First-principles data

At the MACE-MPA-0 (machine-learned potential) level, Se at the S position (SeS) (6-fold site) in ScTl₂BiS₄ [P2/m] (1-in-16 replacement) shows a substitution energy of 0.07 eV. According to SG4, a 2D form of PtTeSe₄ has an ionization potential of 4.95 eV. According to r2SCAN, Sc₄Ni₂GaGe₄ [C2/m] has a formation energy of -0.82 eV per atom. At the PBEsol level, BaAg₂GeSe₃S [Cm] shows a formation energy of -0.72 eV per atom.